First-principles data

Compound; Case; Functional; Remark; Sb 3d5/2 core-level binding energy (CLBE, Fermi-level reference, aligned to one measured peak) [eV]
bare Cu(111); Sb atom (bonded to 3 Cu of the surface) of reacted SbBr3 (split into Sb (on Cu) and 3 × Br (on Cu)), coverage 1.14 per nm²; PBEsol ΔSCF on r2SCAN+rVV10 geometries; "its lab check passed, but had no case like this; its calibration, in a metal, may not carry over; other products may be lower"; 527.17